Computed values

[PBEsol ΔSCF on r²SCAN+rVV10 geometries] surface of dried amorphous SiO2, with exposed Si atoms under strain and 1.4 free OH per square nanometre, Si atom (bonded to 3 O and C, and to O of the surface) of intact adsorbed Si(nPr)(OMe)3, adsorbate coverage of 0.69 per nm² (remark: not checked against measurements; one small patch, and a learned potential made the glass; the surface is metastable, as it has a lower form): core-level Si 2p3/2 binding-energy shift (relative to Si bonded to 3 O and C in gaseous Si(nPr)(OMe)3) = 1.42 eV
[PBEsol ΔSCF on r²SCAN+rVV10 geometries] amorphous Al2O3 bearing 7.2 OH groups per square nanometer, Si atom (in C3H7Cl2Si; bonded to C and 2 Cl, and to O of the surface) of reacted Si(nPr)Cl3 (split into C3H7Cl2Si (on O) and Cl (with no bond to the surface)), adsorbate coverage of 0.90 per nm² (remark: not checked against measurements; one small patch, and a learned potential made the glass; the surface is metastable, as it has a lower form; other products may be lower): core-level Si 2p3/2 binding-energy shift (relative to Si bonded to C and 3 Cl in gaseous Si(nPr)Cl3) = -0.94 eV
[HSE06 ΔSCF on r²SCAN+rVV10 geometries] pristine monoclinic HfO2(-111), Si atom (in H6NSi2; bonded to 3 H and N; one of 2 alike) of reacted trisilylamine (split into SiH3 (on O) and H6NSi2 (on Hf)), adsorbate coverage of 0.76 per nm² (remark: not checked against measurements; other products may be lower): chemical shift of the silicon 2p3/2 binding energy relative to silicon bound to 3 H and N in SiH3(NSi2H6) vapour = -1.11 eV
[RPBE ΔSCF on r²SCAN+rVV10 geometries] Ru(0001), with a quarter layer of O in hcp hollows (2×2), Si atom (bonded to 2 C and 2 Cl) of intact adsorbed SiMe2Cl2, coverage 0.99 per nm² (remark: not checked against measurements; at best metastable, as a reacted form is lower): core-level Si 2p3/2 binding-energy shift (relative to Si bonded to 2 C and 2 Cl in gaseous SiMe2Cl2, after adding the adsorbate-free surface's work function) = -1.00 eV
[HSE06 ΔSCF on r²SCAN+rVV10 geometries] bare Si(100) slab with p(2×2) dimer buckling, Si atom (bonded to 2 F, and to 2 Si of the surface) of intact adsorbed SiF2, adsorbate coverage of 0.85 per nm² (remark: not checked against measurements): Si 2p3/2 XPS peak shift in binding energy, referenced to Si with 2 bonded F neighbours in SiF2 vapour = -3.72 eV